At the MS-PBEl level, monoclinic C5FeSe5 in C2/c (remark: doubtful: it includes the strain energy of another functional's geometry) shows a ΔE_f of 1.0 eV per atom.

At the GGA-PBEsol level, rhombohedral Pt4GeS5 in R-3m shows a ΔE_f of -0.1 eV per atom.

At the DFT-LDA level, tetragonal KMg4Bi3 in P4/mmm (remark: doubtful: it includes the strain energy of another functional's geometry) shows a ΔE_f of -0.4 eV per atom.

According to PET-MAD-S 1.6 (machine-learned potential), tetragonal Cs2SnCl5Br in I4mm has a ΔE_f of -1.8 eV per atom.

At the MACE-MPA-0 (machine-learned potential) level, orthorhombic Mn13Fe3 in Amm2 shows a ΔE_f of 0.0 eV per atom.

At the r²SCAN level, tetragonal Fe3PtNi12 in P4/mmm shows a ΔE_f of -0.1 eV per atom.

According to r²SCAN, WTiSn2S8 in C2/m has a ΔE_f of -0.7 eV per atom.

According to PET-OMAD-S (machine-learned potential), Al5P2AsSb2 in Cm has a ΔE_f of -0.3 eV per atom.

At the GGA-PBEsol level, trigonal In4Al2P5As in P3m1 shows a ΔE_f of -0.3 eV per atom.

According to r²SCAN, rhombohedral ordered Ge1.5Si1.5C4 in R3m has a ΔE_f of 0.3 eV per atom.

According to MACE-MPA-0 (machine-learned potential), tetragonal Nb4CrCuB4 in P4/m has a ΔE_f of -0.6 eV per atom.

According to r²SCAN, hexagonal mercury(II) oxide in P6_3mc (remark: doubtful: this method may have relaxed the cell to another structure than the given one) has a ΔE_f of -0.2 eV per atom. Measurements on HgO (red, Pnma) find a formation enthalpy of -90.8 kJ/mol, or -0.471 eV/atom (298.15 K).

According to r²SCAN, Sc6CuTeSe in P-62m has a ΔE_f of -0.8 eV per atom.

At the GGA-PBEsol level, MgFeSn2O6 in R3 shows a ΔE_f of -1.7 eV per atom.

At the PET-MAD-S 1.6 (machine-learned potential) level, monoclinic ordered AuAlSe0.5S1.5 in C2 shows a ΔE_f of -0.7 eV per atom.

At the MACE-MPA-0 (machine-learned potential) level, orthorhombic AgMnTiSe4 in Imma shows a ΔE_f of -0.7 eV per atom.

At the SevenNet-l3i5 (machine-learned potential) level, orthorhombic NaAgO2 in Cmcm shows a ΔE_f of -0.6 eV per atom.

According to PET-OMat-S (machine-learned potential), SbAl3N2P2 in P3m1 has a ΔE_f of -0.4 eV per atom.

At the MS1 level, orthorhombic CdSn3Zn2O6 in Cmm2 (remark: doubtful: it includes the strain energy of another functional's geometry) shows a ΔE_f of -1.1 eV per atom.

At the GGA-PBEsol level, hexagonal Cu2NBr in P-6m2 shows a ΔE_f of 0.6 eV per atom.

According to GGA-PBEsol, orthorhombic CaTaNO2 in Imma has a ΔE_f of -2.4 eV per atom.

According to r²SCAN, monoclinic Ta4Pd4AgAu3 in C2 (remark: doubtful: it includes the strain energy of another functional's geometry) has a ΔE_f of -0.2 eV per atom.

According to r²SCAN+D3(BJ), rhombohedral MgSbSe3 in R-3 has a ΔE_f of -0.6 eV per atom.

At the rev-vdW-DF2 level, Ta3WSeTe7 in R3m shows a ΔE_f of -0.3 eV per atom.